Calculated properties

NaAg2CuTe2 (R3m)
functional: r²SCAN
enthalpy of formation: -0.31 eV per atom

SnPd2As (#14)
functional: r²SCAN
enthalpy of formation: -0.41 eV per atom

ScGaB2O6 (#148)
functional: r²SCAN
enthalpy of formation: -2.80 eV per atom

InCsTe (#62)
functional: r2SCAN+rVV10
enthalpy of formation: -0.80 eV per atom

Cu2MgSnSe4 (copper magnesium tin selenide) (#82)
functional: r2SCAN+rVV10
enthalpy of formation: -0.60 eV per atom

Zr2BS (#194)
functional: r2SCAN+rVV10
enthalpy of formation: -1.41 eV per atom

MgGeTeO6 (#149)
functional: r²SCAN
enthalpy of formation: -1.79 eV per atom

TiSi2O6 (#5)
functional: r2SCAN+rVV10
enthalpy of formation: -3.09 eV per atom

CdBe2Se3 (Cmc21)
functional: r²SCAN
enthalpy of formation: -0.86 eV per atom

Mg3NaKO4 (#8)
functional: r²SCAN
enthalpy of formation: -2.35 eV per atom

SnZn3Cd4Mg8S16 (#119)
functional: r2SCANh
enthalpy of formation: -1.22 eV per atom

Hg2GeTe4 (I-42m)
functional: r2SCAN+rVV10
enthalpy of formation: -0.11 eV per atom

TaS2 (tantalum disulfide) (#187)
functional: rev-vdW-DF2
enthalpy of formation: -1.13 eV per atom
experiment: TaS2 (phase not stated): formation enthalpy -354 kJ/mol, or -1.223 eV/atom (298.15 K)

La2SrO4 (#227)
functional: r2SCAN+rVV10
enthalpy of formation: -3.44 eV per atom

BaCaTi2O6 (Amm2)
functional: r2SCAN+rVV10
enthalpy of formation: -3.46 eV per atom

InNaGeSe4 (#14)
functional: r2SCAN+rVV10
enthalpy of formation: -0.67 eV per atom